{"compound": "Sc₂ZnAl", "space_group": "No. 123", "system": "(110) surface, 9.3 Å thick film", "method": "WC", "work function φ [eV]": 3.77}
{"compound": "TiS", "space_group": "P63/mmc", "system": "Sn substituting for Ti, 1 in 18", "method": "optB88-vdW", "remark": "doubtful: it includes the strain energy of another functional's geometry", "substitution energy E_sub [eV]": 4.68}
{"compound": "trirutile MgBi₂O₆", "system": "Zn-on-Bi substitution (Zn_Bi), 1-in-8 replacement", "method": "HSE06 hybrid DFT", "remark": "doubtful: the cell isn't fully relaxed", "substitution energy E_sub [eV]": 4.76}
{"compound": "PtPdTe₄", "space_group": "No. 12", "method": "BEEF-vdW", "remark": "doubtful: it includes the strain energy of another functional's geometry", "formation energy per atom [eV/atom]": -0.30}